## hexagonal ZnRh2Y3Mg3(10-10) surface (P-62m), 19.2 Å thick film
DFT (PBEsol) results
E_surf: 1.26 J/m²

## tetragonal HfNi2Ge2(100) surface (P4/nmm), 5.6 Å thick film
SevenNet-0 (machine-learned potential) results
E_surf: 1.22 J/m²

## tetragonal Zn3Au2Ni(101) surface (P4/mmm), 8.6 Å thick film
DFT-LDA results
remark: doubtful: it includes the strain energy of another functional's geometry
E_surf: 1.49 J/m²

## monoclinic GaInAg2Se2Te2(100) surface (C2), 15.6 Å thick film
DFT (r2SCAN) results
E_surf: 0.55 J/m²